the gas-phase oxidative addition of HF to Rh(CH₂CHCH₂)(CO)₂ to form RhH(CH₂CHCH₂)F(CO)₂ was studied in ωB97X-D3(BJ) (remark: the path may end in a higher isomer of the product), where its Hirshfeld atomic charge q(Rh) in the product equals 0.36 e. Within ωB97X-D3(BJ), gas-phase oxidative addition of H₂S at Rh(C₂H₄)(acac) to form RhH(C₂H₄)(acac)(SH) (acac: acetylacetonate) is found to have a Hirshfeld atomic charge q(Rh) in the product of 0.40 e.